Computed values

[G0W0@r2SCAN (with r2SCAN's spin-orbit coupling added)] Li3TaO4 (I-43m): computed direct QP gap (G₀W₀+SOC) = 7.13 eV, computed direct QP gap minus fundamental QP gap (G_0W_0, SOC included) = 0.00 eV
[G0W0@r2SCAN (with r2SCAN's spin-orbit coupling added)] KYZnTe3 (Cmcm, no. 63): computed direct QP gap (G₀W₀+SOC) = 2.47 eV, computed direct QP gap minus fundamental QP gap (G_0W_0, SOC included) = 0.02 eV